First-principles data

low-density a-InGaZnO4 (ρ = 4.75 g/cm³), O atom (neighbours Ga at 1.86 Å (which has 4 O), In at 2.15 Å (5 O), In at 2.30 Å (5 O), In at 2.30 Å (4 O); 3.57 Å from the defect) at an O vacancy holding one H (charge 0; as H on metal; the missing O was bonded to 1 In, 1 Ga and 1 Zn; nearest metals Zn at 1.7 Å, Ga at 1.9 Å, In at 2.8 Å, Ga at 3.2 Å and Zn at 3.7 Å) by HSE06 on r2SCAN geometries (remark: not checked against measurements; a learned potential made the glass; it may ionize in a larger cell; this form is never the stable one in HSE06) -> isotropic ¹⁷O hyperfine coupling -83.3 MHz, principal ¹⁷O hyperfine value (smallest in size) -75.2 MHz, principal ¹⁷O hyperfine value (middle in size) -75.8 MHz, principal ¹⁷O hyperfine value (largest in size) -98.7 MHz
gas-phase dissociative electron attachment e⁻ + ZrF4(NMe3) → ZrF3(NMe3)⁻ + F by ωB97M-V//ωB97X-D3(BJ) (remark: not checked against measurements) -> thermochemical threshold energy at 0 K 6.49 eV